β-Si₃N₄(0001) surface with 6.0 NH₂ and 6.0 NH groups per nm², surface N atom (bonded to 3 H and Si; donating an H bond to N, donating an H bond to Se; level with the adsorbate-free surface's top heavy atom) beside reacted H2Se (split into HSe (with no bond to the surface) and H (on N)), coverage 0.67 per nm²
functional: r2SCAN+rVV10
remark: other products may be lower
shortest bond length N-H: 1.02 Å
longest bond length N-H: 1.09 Å
bond length N-Si: 1.82 Å
hydrogen-bond length from H to its acceptor (donated to N): 1.82 Å
hydrogen-bond length from H to its acceptor (donated to Se): 2.10 Å